A neutral indium self-interstitial (In(i)) in rhombohedral PbIn2CaCl6 in #146 (30-atom cell) was studied in HSE06 (remark: doubtful), where its theoretical widest band gap in the vicinity of the Fermi level equals 0.664 eV.
Antimony at the tellurium position (Sb(Te)) (site 2 of 4) in orthorhombic Hg3Cd5Se2Te6 in #25 (1 in 12) was studied in HSE12, where its theoretical widest band gap in the vicinity of the Fermi level equals 0.480 eV and its theoretical occupied-unoccupied gap equals 0.000 eV.
Within DD-RSH-CAM, a neutral Se vacancy (site 1 of 5) in In4Ga4S3Se5 in P3m1 (48-atom cell) (remark: doubtful: the k-mesh, or the interpolation on it, may be too coarse) is found to have a theoretical widest band gap in the vicinity of the Fermi level of 1.536 eV and a theoretical occupied-unoccupied gap of 1.536 eV.
In substituting for Tl in Tl3CO3F in P63/m (1 in 12) was studied in r2SCAN, where its theoretical widest band gap in the vicinity of the Fermi level equals 2.133 eV and its theoretical occupied-unoccupied gap equals 2.133 eV.
Within r2SCAN, palladium at the aluminum position (Pd(Al)) in Al2MgO4 spinel in #227 (1 in 16) (remark: doubtful) is found to have a theoretical widest band gap in the vicinity of the Fermi level of 2.333 eV.
rhombohedral Al5P3AsSb in #160 was studied in HSE06, where its theoretical widest band gap in the vicinity of the Fermi level equals 0.721 eV and its theoretical occupied-unoccupied gap equals 0.721 eV.
Selenium at the fluorine position (Se(F)) (2-fold site) in monoclinic YBaF5 in #15 (1 in 20) was studied in BLYP, where its theoretical widest band gap in the vicinity of the Fermi level equals 4.371 eV and its theoretical occupied-unoccupied gap equals 0.300 eV.
Bismuth at the niobium position (Bi(Nb)) in wolframite NbInO4 (1 in 4) was studied in r2SCAN+D3(BJ)-ATM, where its theoretical widest band gap in the vicinity of the Fermi level equals 2.538 eV and its theoretical occupied-unoccupied gap equals 2.538 eV.
A neutral phosphorus-site vacancy (V(P)) (site 2 of 6) in monoclinic Al2GaIn3P6 in #6 (24-atom cell) was studied in WC (remark: doubtful), where its theoretical widest band gap in the vicinity of the Fermi level equals 0.529 eV.
Within B1WC, trigonal Zn5CdO6 in #157 is found to have a theoretical widest band gap in the vicinity of the Fermi level of 1.817 eV and a theoretical occupied-unoccupied gap of 1.817 eV.
Within LDA, a neutral cadmium-site vacancy (V(Cd)) (site 1 of 6) in monoclinic Cd6S5Te in #8 (36-atom cell) is found to have a theoretical widest band gap in the vicinity of the Fermi level of 0.671 eV and a theoretical occupied-unoccupied gap of 0.000 eV.
Within HSE06, silver at the zinc position (Ag(Zn)) in tetragonal In2ZnSe4 in #141 (1 in 4) is found to have a theoretical widest band gap in the vicinity of the Fermi level of 0.959 eV and a theoretical occupied-unoccupied gap of 0.000 eV. Experimentally, undoped In2ZnSe4 (defect chalcopyrite, I-4) has a band gap of 1.82 eV (photoelectric).